Relaxed structures from a DFT study of interstitial O near the interface of orthorhombic Hf0.5Zr0.5O2(100) on amorphous SiO2

They can include metastable forms and reference structures, such as a clean host or a free molecule. Learned potentials proposed many of the starting structures, and made any amorphous part.

A periodic cell (Hf50O349Si74Zr50), relaxed in HSE06:
523
Lattice="11.3553 11.343 0 -11.2586 11.343 0 0 0 25.8547" pbc="T T T"
O 0.771 12.352 0.049
O -1.562 19.319 0.047
O 2.903 5.906 0.123
O 2.943 17.33 0.148
O -0.053 21.58 0.065
O 4.985 7.482 0.217
O -6.337 7.661 0.243
O -4.459 12.402 0.206
O 6.736 12.406 0.197
O 0.344 6.814 0.282
O 7.24 8.835 0.257
O -4.019 8.868 0.265
O 9.335 13.179 0.261
O -1.9 13.307 0.276
O 0.417 18.124 0.337
O -8.853 10.908 0.39
O -6.376 15.372 0.377
O 4.997 15.54 0.401
Hf 3.308 9.006 0.701
Zr -2.177 4.116 0.934
Hf 1.086 4.993 0.949
Zr -8.845 13.182 0.946
Zr -0.038 8.756 0.981
Zr -2.136 15.481 0.974
Hf 1.183 16.31 0.979
Hf -7.74 9.288 1.051
Zr 2.496 13.12 1.112
Zr 0.04 19.928 1.229
Zr 4.691 5.721 1.279
Zr -4.474 10.681 1.312
Zr 6.809 10.675 1.286
Zr 4.709 17.216 1.326
Hf -3.035 7.403 1.381
Hf 10.511 11.941 1.433
Hf -5.326 14.08 1.385
Hf 5.998 14.199 1.386
Hf -3.029 18.734 1.417
Hf -0.837 12.013 1.479
O 2.919 10.949 1.639
O -0.39 3.678 1.813
O 1.771 8.28 1.841
O 8.759 10.747 1.763
O -7.023 12.932 1.78
O -4.645 17.49 1.85
O -4.692 6.254 1.883
O -2.569 10.851 1.887
O 4.341 13.121 1.938
O -0.337 15.058 1.867
O 1.918 19.806 1.895
O 2.044 3.443 2.427
O -6.002 10.091 2.412
O 7.776 14.754 2.434
O 0.935 1.11 2.456
O -1.351 7.975 2.484
O -3.568 14.669 2.45
O 2.065 14.752 2.5
O -2.385 5.651 2.567
O 4.114 8.117 2.597
O -0.25 10.259 2.598
O 5.49 10.281 2.635
O 0.941 12.487 2.551
O 3.212 16.936 2.638
O -2.363 16.967 2.607
O -1.355 19.287 2.583
O 3.271 5.66 2.67
O -7.145 7.91 2.666
O -0.249 21.591 2.7
O -4.813 12.379 2.778
O 6.608 12.521 2.756
O 0.724 6.041 2.938
O -3.805 8.715 2.947
O 7.484 8.643 2.971
O -8.306 10.749 3.047
O -5.975 15.403 2.97
O 5.362 15.49 3.009
O 0.744 17.511 2.956
O -1.498 1.647 3.097
O 3.032 10.951 3.066
O -1.48 13.023 3.165
Zr 0.275 2.885 3.604
Zr 2.44 7.379 3.577
Zr -6.699 11.861 3.626
Zr 2.467 18.687 3.625
Zr -4.216 5.172 3.654
Zr -2.041 9.711 3.683
Zr 9.236 9.713 3.73
Zr 4.862 12.01 3.727
Zr 0.29 14.246 3.661
Zr -4.206 16.482 3.662
Hf 3.425 4.123 4.015
Hf -0.971 6.328 3.971
Hf -5.651 8.609 3.967
Hf 5.613 8.661 3.96
Hf -10.065 10.905 3.987
Hf 1.139 10.948 4.045
Hf -3.326 13.165 4.048
Hf 8.067 13.218 4.034
Hf 3.489 15.453 4.031
Hf -0.96 17.678 4.037
O 5.813 6.568 4.442
O -0.976 4.255 4.506
O -5.457 6.573 4.49
O 1.261 8.851 4.476
O 8.102 11.146 4.54
O -7.744 13.371 4.465
O 3.608 13.397 4.545
O 1.299 20.159 4.508
O -3.192 11.112 4.562
O -0.921 15.632 4.557
O 0.515 1.317 5.021
O -1.716 8.123 5.024
O -6.233 10.361 5.031
O 2.758 5.855 5.111
O 5.031 10.412 5.103
O 0.529 12.679 5.086
O -3.968 14.929 5.068
O 7.363 14.943 5.063
O 2.816 17.182 5.121
O -1.69 19.468 5.072
O 1.687 3.584 5.221
O -2.809 5.863 5.211
O 3.951 8.122 5.245
O -0.588 10.423 5.242
O -2.797 17.201 5.229
O -7.354 8.105 5.265
O 6.249 12.674 5.342
O 1.738 14.922 5.257
O -0.541 21.748 5.277
O -5.06 12.655 5.366
O 0.199 6.566 5.696
O -4.331 8.844 5.664
O 6.967 8.873 5.668
O -8.82 11.125 5.709
O 2.464 11.122 5.667
O -6.563 15.64 5.699
O 4.756 15.653 5.728
O 0.244 17.91 5.728
O -2.103 13.405 5.785
O 9.24 13.405 5.778
Zr 0.08 8.645 6.249
Zr -2.187 4.126 6.298
Zr 4.575 6.379 6.26
Zr -4.444 10.905 6.29
Zr 6.864 10.907 6.317
Zr -8.946 13.175 6.277
Zr 2.37 13.176 6.303
Zr -2.158 15.459 6.313
Zr 4.632 17.721 6.291
Zr 0.127 20.001 6.276
Hf 1.373 5.171 6.643
Hf -3.175 7.453 6.578
Hf -7.654 9.707 6.612
Hf 3.647 9.721 6.62
Hf -0.909 12.02 6.643
Hf 10.425 12.001 6.614
Hf -3.144 18.806 6.595
Hf -5.403 14.25 6.666
Hf 5.909 14.272 6.684
Hf 1.412 16.509 6.669
O -4.871 6.273 7.117
O 1.919 8.595 7.116
O -4.837 17.621 7.105
O 1.972 19.947 7.141
O -0.354 4.024 7.167
O -2.628 10.876 7.195
O 8.682 10.876 7.19
O -7.128 13.127 7.194
O 4.19 13.133 7.218
O -0.316 15.363 7.188
O 0.831 1.166 7.583
O -1.409 7.987 7.623
O 0.878 12.505 7.614
O -1.366 19.332 7.647
O 3.15 5.699 7.676
O -5.901 10.264 7.652
O 5.41 10.272 7.684
O -3.636 14.812 7.726
O 7.679 14.816 7.723
O 3.194 17.039 7.695
O -2.528 5.724 7.837
O -0.272 10.246 7.811
O -2.489 17.07 7.844
O -0.223 21.591 7.829
O 1.993 3.43 7.927
O -7.035 8.014 7.87
O 4.269 8.025 7.854
O -4.74 12.537 7.993
O 6.574 12.54 7.988
O 2.037 14.771 7.954
O 0.762 6.308 8.325
O -3.782 8.605 8.316
O 7.52 8.616 8.32
O 3.063 10.874 8.35
O 0.809 17.649 8.348
O -1.526 1.791 8.429
O -8.232 10.856 8.369
O -1.481 13.137 8.429
O -6.014 15.344 8.413
O 5.296 15.345 8.428
Zr 0.186 2.914 8.941
Zr -4.36 5.258 8.917
Zr 2.504 7.461 8.866
Zr -2.08 9.76 8.881
Zr 9.231 9.767 8.889
Zr -4.319 16.596 8.909
Zr 2.554 18.806 8.886
Zr -6.513 12.009 8.959
Zr 4.798 12.017 8.976
Zr 0.233 14.259 8.962
Hf -10.078 10.845 9.144
Hf 1.215 10.86 9.142
Hf -1.089 6.445 9.171
Hf -1.046 17.795 9.184
Hf 3.428 4.065 9.342
Hf -5.597 8.736 9.286
Hf 5.701 8.742 9.291
Hf -3.328 13.299 9.356
Hf 7.989 13.303 9.355
Hf 3.475 15.413 9.365
O 1.221 8.803 9.639
O -5.603 6.644 9.687
O 5.709 6.65 9.677
O 1.261 20.137 9.658
O -0.988 4.385 9.823
O -0.931 15.733 9.837
O -2.992 11.308 9.979
O 8.315 11.312 9.987
O -7.707 13.343 10
O 3.591 13.344 10.012
O 0.668 1.247 10.08
O 0.684 12.591 10.115
O 2.738 5.856 10.239
O -1.696 8.18 10.22
O -6.123 10.501 10.238
O -1.653 19.533 10.233
O 5.146 10.498 10.266
O 2.781 17.203 10.262
O -2.887 6.002 10.398
O -0.585 10.405 10.355
O -3.949 15.081 10.405
O 7.354 15.08 10.408
O -2.84 17.346 10.395
O -0.536 21.755 10.364
O 3.896 8.227 10.532
O 1.613 3.571 10.617
O -7.411 8.238 10.553
O -5.051 12.828 10.635
O 6.248 12.824 10.637
O 1.66 14.915 10.645
O -4.27 8.99 10.935
O 7.022 8.996 10.939
O 0.019 6.584 10.997
O -6.585 15.683 11.037
O 0.059 17.93 11.019
O -2.149 2.245 11.147
O -9.042 10.867 11.115
O 2.271 10.879 11.108
O -2.092 13.586 11.141
O 4.712 15.686 11.058
Zr 4.46 6.431 11.435
Zr 0.136 8.692 11.431
Zr 0.178 20.042 11.449
Zr -2.266 4.308 11.492
Zr -9.079 12.914 11.504
Zr 2.218 12.921 11.525
Zr -2.212 15.649 11.491
Zr 4.5 17.788 11.453
Zr -4.559 10.992 11.681
Zr 6.727 10.996 11.695
Hf -1.274 11.781 11.662
Hf 10.007 11.776 11.664
Hf 1.233 5.289 11.836
Hf -3.071 7.588 11.83
Hf -3.026 18.932 11.827
Hf 1.27 16.636 11.868
O -4.923 6.423 12.15
O 6.388 6.405 12.143
Hf -5.353 14.414 12.099
Hf 5.941 14.416 12.115
O 1.828 8.265 12.263
Hf -7.965 9.544 12.334
Hf 3.359 9.532 12.284
O 1.863 19.623 12.298
O -0.442 4.015 12.503
O -0.401 15.356 12.541
O 0.264 1.502 12.568
O -2.849 11.158 12.597
O 8.436 11.161 12.609
O 0.314 12.851 12.61
O 3.011 5.824 12.814
O 3.044 17.197 12.837
O -1.41 8.205 12.867
O -0.343 10.35 12.935
O -1.37 19.554 12.878
O -0.316 21.704 12.944
O -2.533 5.83 12.994
O -7.801 12.32 12.96
O 3.494 12.356 12.983
O -2.479 17.179 12.977
O -6.13 10.409 13.079
O 5.158 10.421 13.088
O -5.185 12.634 13.13
O 6.103 12.64 13.146
O -6.691 7.776 13.186
O 4.622 7.763 13.163
O -3.807 15.182 13.213
O 7.485 15.187 13.22
O 1.886 3.274 13.261
O 1.927 14.64 13.304
Si 0.271 2.88 13.387
Si 0.316 14.228 13.436
O -4.011 8.325 13.522
O 7.287 8.316 13.518
Si -5.197 7.282 13.566
Si 6.11 7.264 13.558
O -6.743 14.76 13.551
O 4.567 14.787 13.58
O 0.808 5.86 13.758
Si -6.47 11.862 13.775
Si 4.815 11.87 13.796
O 0.846 17.22 13.788
Si -0.963 9.291 14.01
Si -0.938 20.648 14.02
Si -3.509 5.182 14.141
Si -3.44 16.523 14.128
O -8.604 9.886 14.203
O 2.715 9.869 14.151
Si 2.285 6.122 14.304
Si 2.321 17.5 14.333
Si 3.156 3.502 14.373
Si 3.208 14.879 14.403
O -4.823 6.064 14.608
O -4.759 17.394 14.603
O -0.297 2.658 14.831
O 0.32 8.725 14.792
O 0.343 20.104 14.821
O -0.243 13.996 14.886
Si 1.891 8.925 15.146
O -2.085 9.589 15.135
O 9.181 9.6 15.129
O 2.889 4.883 15.157
O 2.551 7.441 15.167
O 2.947 16.266 15.18
O 2.563 18.815 15.213
Si 1.907 20.304 15.204
O -6.508 12.001 15.401
O 4.775 12.011 15.424
O -2.653 4.971 15.49
O -8.403 13.685 15.464
O 2.92 13.736 15.514
O -2.545 16.32 15.451
O -10.941 11.619 15.979
O 0.398 11.612 15.991
Si -0.256 1.764 16.174
Si -0.214 13.081 16.218
O -1.805 7.324 16.449
Si -7.169 13.155 16.359
Si 4.138 13.165 16.404
O -1.726 18.682 16.413
O -6.207 14.466 16.51
Si -2.078 8.916 16.624
O -1.758 12.874 16.643
O 9.555 12.955 16.607
O 5.145 14.434 16.603
Si -2.066 20.26 16.613
Si -1.927 5.741 16.728
O 1.811 9.527 16.664
Si -1.832 17.098 16.692
O 1.797 20.913 16.725
O -0.524 4.995 17.029
Si 0.571 10.449 17.131
O -0.447 16.338 17.056
Si 0.539 21.836 17.163
O 0.57 2.636 17.252
O 0.572 13.949 17.332
O -3.773 14.383 17.315
O -3.499 9.123 17.426
O 7.769 9.084 17.42
O -0.822 9.627 17.386
O -0.849 21.004 17.395
O 7.558 14.347 17.483
Si -5.234 14.9 17.722
O -7.592 12.724 17.869
O 3.675 12.733 17.904
Si -2.575 13.492 17.888
Si 8.816 13.479 17.937
Si 6.083 14.838 17.854
Si -0.174 3.806 18.084
O -2.699 5.526 18.115
Si -0.183 15.14 18.132
O -5.182 16.483 18.083
O -2.64 16.906 18.054
O 6.12 16.419 18.225
O 0.929 11.244 18.49
O -10.598 11.353 18.523
O -1.485 3.08 18.736
O -1.541 14.439 18.708
O 8.31 12.202 18.761
O -3.206 12.293 18.753
Si -4.209 8.877 18.892
Si 7.093 8.857 18.904
Si -3.936 17.105 18.948
Si -3.981 5.761 19.033
O -5.721 14.092 19.029
O 5.576 13.982 19.13
O 0.778 4.352 19.236
O -5.817 9.039 19.192
O 5.495 9.038 19.231
O -3.999 7.338 19.286
O 7.296 7.318 19.301
Si -7.017 13.184 19.336
Si 4.23 13.127 19.396
O 0.7 15.644 19.362
O 1.3 6.929 19.684
O 1.425 18.16 19.725
O -3.476 9.907 19.897
O 7.854 9.864 19.906
Si 0.361 10.967 19.971
O -1.204 11.208 20.005
Si -2.78 11.354 19.993
O 0.673 20.647 19.967
Si 0.361 22.216 20.017
Si 8.533 11.31 20.079
O -6.558 11.879 20.144
O 4.563 11.772 20.184
Si 1.223 5.436 20.313
O 0.637 9.424 20.262
O -3.789 16.28 20.315
O -8.182 8.683 20.441
O 3.136 8.675 20.443
O 10.086 11.122 20.37
O -7.967 14.006 20.373
Si 1.197 16.719 20.43
O -3.849 5.03 20.461
O 3.331 13.957 20.474
Si 1.602 8.215 20.631
Si -6.579 8.773 20.622
Si 1.639 19.528 20.563
Si 4.733 8.75 20.656
O 2.687 5.107 20.89
O 1.03 11.961 21.043
O -10.168 11.659 21.137
O 2.592 16.317 21.103
O -3.184 12.09 21.346
O 7.89 12.11 21.301
O -6.144 15.64 21.29
O 5.086 15.714 21.254
Si 3.579 3.887 21.431
O -6.058 7.436 21.374
O 5.234 7.393 21.381
Si 3.611 15.173 21.543
O 0.204 5.457 21.577
Si -4.599 15.876 21.644
O -6.214 9.931 21.695
Si -6.548 11.498 21.722
Si 6.604 15.924 21.722
O 0.167 16.894 21.671
O 5.072 9.895 21.757
Si 4.6 11.428 21.773
O 1.165 7.82 22.141
O 1.096 19.295 22.077
O -3.941 14.521 22.19
O 7.202 14.531 22.255
O -7.953 11.758 22.417
Si -3.959 12.94 22.439
Si 7.165 12.938 22.445
O 3.159 11.556 22.471
Si 1.611 12.008 22.538
O -5.464 12.374 22.536
Si -9.536 11.928 22.582
O 5.642 12.395 22.552
O -4.546 17.075 22.733
Si 0.512 6.483 22.798
Si 0.491 17.983 22.835
O -4.795 5.733 22.864
Si 5.575 6.876 22.878
Si -5.809 7 22.916
O 3.307 3.601 23.002
O 3.513 14.859 23.142
O 1.351 2.054 23.152
O 1.468 13.453 23.242
O 0.751 11.004 23.488
O 4.278 6.239 23.597
O -0.833 6.683 23.655
O -10.047 10.86 23.698
O 4.16 18.014 23.659
O -0.845 18.133 23.719
O 1.684 5.934 23.76
O 6.147 8.109 23.78
O -5.101 8.195 23.773
O -3.143 12.735 23.822
O 8.019 12.678 23.8
O 1.675 17.572 23.841
Si 2.453 2.8 24.124
Si 2.607 14.072 24.253
Si 2.967 6.609 24.491
O 2.939 8.18 24.742
Si 2.892 18.274 24.663
O -7.992 13.039 24.959
Si 0.593 10.965 25.079
O 3.342 12.923 25.117
O 2.74 19.8 25.169
Si -1.084 6.428 25.252
Si 5.86 8.577 25.282
Si -5.399 8.684 25.266
Si -10.157 11.069 25.28
Si 7.94 13.212 25.297
Si -3.298 13.264 25.308
Si -1.039 17.782 25.304
O 1.839 3.539 25.488
O -0.601 4.792 25.532
O -6.08 10.104 25.642
O 7.508 14.732 25.646
O 1.962 14.845 25.58
O -0.544 16.141 25.561
O 5.104 9.957 25.712
O -3.812 14.753 25.672
O 0.585 1.189 25.79
O -2.634 5.89 25.818
O -1.62 7.982 25.768
O 1.504 9.829 25.758
O -0.825 10.509 25.751
O -2.59 17.234 25.836
